## IrAl8 [I4/mmm], at 5 GPa
PET-OMat-S (machine-learned potential) results
V/N: 14.9 Å³ per atom